DFT results

Within DFT (PBEsol), ordered In0.75Al0.25P0.75As0.25 in Aem2 is found to have a lattice constant a of 8.240 Å, a lattice constant b of 8.220 Å, a lattice constant c of 11.61 Å, a density of 4.555 g/cm³, a mean distance to the nearest neighbour of 2.449 Å and a mean distance from As to its 4 nearest neighbours of 2.571 Å.

Within r2SCAN meta-GGA, the (100) surface of LaSiGeTaO8 in I-4m2 (10.4 Å film) is found to have an ionization potential of 7.14 eV.

Within DFT (PBEsol), the neutral Rb vacancy (VRb) in rock-salt RbF in Fm-3m (32-atom cell) is found to have a net spin moment of the cell of 0.999 μB and a largest spin moment on one atom of 0.075 μB.

Mn incorporated on the Cu sublattice (MnCu) in Heusler ScCu2In in Fm-3m (1 in 16) was studied in DFT (PBEsol), where its density of states within about 0.4 eV of the Fermi level equals 0.438 states/eV per atom, its spin polarisation near the Fermi level equals -11.66 %, its net spin moment of the cell equals 3.531 μB and its largest spin moment on one atom equals 3.093 μB.